{"formula": "bismuth selenide (Bi2Se3)", "sg": "P21/m", "xc": "r2SCAN+D4", "onset of the high-absorption region (α ≥ 10/μm) [eV]": 1.728, "reflectivity R(λ = 589 nm) [%]": 46.06, "refractive index n (λ = 589 nm)": 5.034, "k (589 nm)": 0.961, "refractive index n (λ = 193 nm)": 0.909, "k (193 nm)": 1.329}
{"formula": "ScAuGa", "sg": "P-6m2", "xc": "SCAN", "remark": "doubtful: it includes the strain energy of another functional's geometry", "enthalpy of formation [eV per atom]": -1.0}
{"formula": "titanite-type CaGe2O5", "sg": "C2/c", "case": "12 GPa", "xc": "MVS", "m_e* [m₀]": 0.38}
{"formula": "GeCl3", "sg": "R-3", "case": "1 GPa", "xc": "HSE06+D3", "cell length a [Å]": 6.197, "cell length c [Å]": 20.92, "crystal density [g/cm³]": 2.562, "mean nearest-neighbor separation [Å]": 2.117, "shortest Ge–neighbor distance in the first coordination shell [Å]": 2.117, "longest Ge bond length in the first coordination shell [Å]": 2.117}
{"formula": "BaTa4C6", "sg": "P4/mmm", "case": "uniaxially strained by +1% along [110]", "xc": "CHGNet 0.3.0 (machine-learned potential)", "ΔE vs. the undeformed cell [meV/atom]": 0.814, "uniaxial stress (tension positive) [GPa]": 1.720}
{"formula": "AuIn2", "sg": "Fm-3m", "case": "+5.4% shear strain between [001] and [110]", "xc": "r2SCAN+SOC", "remark": "doubtful: the k-mesh, or the interpolation on it, may be too coarse", "electronic DOS in a window of about ±0.2 eV centered on the Fermi energy [states/eV per atom]": 0.330, "⟨v_F⟩ [10⁵ m/s]": 11.17}
{"formula": "YBiO2Se", "sg": "Cmcm", "case": "-1.2% biaxial strain in the (100) plane", "xc": "HSE06", "cell length a [Å]": 5.476, "b [Å]": 11.93, "cell length c [Å]": 5.370, "crystal density [g/cm³]": 7.741, "mean nearest-neighbor separation [Å]": 2.445, "shortest O–neighbor distance in the first coordination shell [Å]": 2.249}
{"formula": "ZrV2N", "sg": "P4/nmm", "xc": "r²SCAN", "enthalpy of formation [eV per atom]": -1.0}
{"formula": "BaMgAl3", "sg": "I-4m2", "xc": "LDA", "enthalpy of formation [eV per atom]": -0.2}
{"formula": "In2Al3AsBi4", "sg": "R3m", "case": "lattice fixed to that of In2Al3AsSb4", "xc": "r²SCAN", "elastic constant C44 [GPa]": 20.31, "Poisson's ratio (Voigt–Reuss–Hill average)": 0.331, "v_L (polycrystal) [km/s]": 3.716, "transverse acoustic velocity v_T in polycrystalline form [km/s]": 1.868, "Debye temperature derived from elastic moduli [K]": 200.0}
{"formula": "krypton (Kr)", "sg": "Im-3m", "case": "2 GPa", "lab value": "Kr (solid, Fm-3m) at ambient pressure: exciton binding energy = 1.5 eV (Frenkel exciton, gap minus lowest exciton energy), refractive index = 1.346 (at 546.1 nm, solid at the triple point)", "xc": "HSE06+BSE", "binding energy of the lowest zero-momentum exciton [eV]": 1.248, "energy of the lowest optically active exciton [eV]": 7.577, "BSE refractive index at 589 nm": 1.618}
{"formula": "Mg2FeO4", "sg": "Cmmm", "case": "up-up-down spin configuration", "xc": "HSE06", "maximum atom-resolved spin moment [μB]": 2.047}
{"formula": "MgV4Co5", "sg": "P4/mmm", "xc": "r²SCAN", "remark": "doubtful", "total magnetic moment per atom [μ_B/atom]": 0.7}
{"formula": "Hf3SnO8", "sg": "P-4m2", "xc": "PBEsol", "enthalpy of formation [eV per atom]": -3.0}
{"formula": "CrIr2Sn", "sg": "Fm-3m", "xc": "HSE06", "total magnetic moment per atom [μ_B/atom]": 1.0}
{"formula": "cadmium oxide (CdO)", "sg": "Fm-3m", "case": "uniaxially strained by +0.75% along [001]", "lab value": "unstrained CdO (Fm-3m): smallest direct gap = 2.3 eV (approximate)", "xc": "HSE03", "calculated smallest direct gap [eV]": 1.901}